Calculated properties

[rev-vdW-DF2] tricarbonyl(1,3-cyclohexadiene)ruthenium adsorbed on bare θ-TaN(0001), ending in Ta, coverage 1.12 per nm², intact (remark: the surface is metastable, as it has a lower form): minimum Ru-Ta distance between adsorbate Ru and surface Ta = 2.77 angstrom
[vdW-DF2] RuO4 adsorbed on bare Ta(110), coverage 0.81 per nm², reacted: split into RuO (on Ta) and 3 × O (on Ta), 3 Ru-O bonds opened: minimum Ru-Ta distance between adsorbate Ru and surface Ta = 2.44 angstrom